Calculated properties

DFT-r2SCAN gives MgPd₄Zn₂Ga (Cmmm, #65) a density of states within about 0.4 eV of the Fermi level of 0.299 states/eV per atom. DFT (LDA) predicts that TiNiGe (P6̄2m, #189) ((101̄0)-plane biaxial strain: +1.6%, cell clamped out of plane) has a calculated band gap of 0.00 eV. DFT-r2SCAN predicts that ordered Cs₁.₅Rb₁.₅Bi (P3m1, #156) (+1.6% biaxial strain parallel to (0001)) has a volume of 56.7 Å³ per atom. PET-OMat-S (machine-learned potential) gives orthorhombic perovskite SrMoO₃ (Imma, #74) (strained +2.25% in shear between [100] and [001]) an energy relative to the unstrained cell of 0.615 meV/atom and a shear stress of 0.770 GPa.